When Fd-3m MgAl2O4(100) on Fm-3m TiN(100) is calculated with r2SCAN+rVV10 (remark: an idealized interface; this method failed its lab check), the inverse areal capacitance of the interface with ions free to relax is 0.6 m²/F and the relaxed-ion equivalent oxide thickness change ΔEOT is 0.2 angstrom.